Simulation summary

1. hcp Ru, substitutional vanadium dopant, dopant: V, 6.25%: PBEsol density of states within about 0.4 eV of the Fermi energy 0.817 states/eV per atom
2. Ni5CrP (space group P4/mmm): PBEsol density of states within about 0.4 eV of the Fermi energy 0.851 states/eV per atom, near-E_F spin polarization 61.25 %, largest atomic spin magnetic moment 2.308 Bohr magnetons
3. Pt2La2SbP (space group P3m1), P_{Pt}^× center (next to 3 Sb), 24-atom supercell: vdW-DF3-opt1 density of states within about 0.4 eV of the Fermi energy 0.477 states/eV per atom
4. Zn4Mg6Ba (space group P-6m2), Sn_{Zn} center (8-fold site), site fraction 1/12: HSE06 density of states within about 0.4 eV of the Fermi energy 0.331 states/eV per atom
5. Pd7Fe (space group Fm-3m), v_{Pd}^× center (next to 2 Fe and 10 Pd), 32-atom supercell: HSE06 density of states within about 0.4 eV of the Fermi energy 0.533 states/eV per atom, near-E_F spin polarization -67.41 %, net spin magnetic moment per cell 24.56 Bohr magnetons, largest atomic spin magnetic moment 3.868 Bohr magnetons
6. NiCu3RhTa (space group R3m): PBEsol density of states within about 0.4 eV of the Fermi energy 0.609 states/eV per atom, polycrystalline shear modulus in the Voigt-Reuss-Hill approximation 99.75 GPa, Hill-averaged Young's modulus 261.5 GPa, largest normal-mode wavenumber at the simulation cell's Brillouin-zone center 415.1 1/cm, E_mix (ref. TaRhNi4 and TaRhCu4, both F-43m) 12.10 meV atom⁻¹, Poisson's ratio from the Hill-averaged bulk and shear moduli 0.311
7. CdCu2Yb5 (space group Fmmm): r²SCAN density of states within about 0.4 eV of the Fermi energy 0.548 states/eV per atom
8. Mo2GeSi3 (space group P4mm), Ga substituting for Ge, 1 in 4: r²SCAN density of states within about 0.4 eV of the Fermi energy 0.210 states/eV per atom
9. AlZn3Cu4Ca2 (space group P-4m2), Al_{Cu}^× center (site 3 of 3), 30-atom supercell: PBEsol density of states within about 0.4 eV of the Fermi energy 0.429 states/eV per atom
10. PtCoO2 (space group R-3m), Be substituting for Pt, 1 in 7: MS0 density of states within about 0.4 eV of the Fermi energy 0.101 states/eV per atom
11. AlPd4Mg3 (space group I4/mmm), v_{Mg}^× center (14-fold site), 32-atom supercell: r²SCAN density of states within about 0.4 eV of the Fermi energy 0.357 states/eV per atom
12. PdHf2Si2 (space group P4/mbm), Zr_{Hf} center, site fraction 1/12: r²SCAN density of states within about 0.4 eV of the Fermi energy 0.313 states/eV per atom
13. ZnPd2Pt9 (space group P4/mmm), v_{Zn}^× center, 48-atom supercell: BEEF-vdW density of states within about 0.4 eV of the Fermi energy 1.262 states/eV per atom
14. PdTe2 (space group P-3m1), Cd_{Pd} center, dopant: Cd, 5.56%: HSE06 density of states within about 0.4 eV of the Fermi energy 0.378 states/eV per atom
15. CuAu2 (space group I4/mmm), Hg_{Au} center, site fraction 1/18: r²SCAN density of states within about 0.4 eV of the Fermi energy 0.267 states/eV per atom
16. Ag3Co7 (space group Amm2): optPBE-vdW density of states within about 0.4 eV of the Fermi energy 1.052 states/eV per atom, near-E_F spin polarization -68.36 %, largest atomic spin magnetic moment 1.725 Bohr magnetons